First-principles data

Crystal, Case, Functional, Remark, "Lowest principal value of the elastic dipole (positive if it expands the crystal) (charge +1, Fermi level at the valence band top) [eV]", "Middle principal value of the elastic dipole (positive if it expands the crystal) (charge +1, Fermi level at the valence band top) [eV]", "Highest principal value of the elastic dipole (positive if it expands the crystal) (charge +1, Fermi level at the valence band top) [eV]"
m-HfO₂, "Y-for-Hf substitution complexed with a F-for-O substitution, most stable geometry for each charge state", HSEsol, the supercell may bias an open shell's anisotropy; not checked against measurements, 3.4, 9.1, 9.8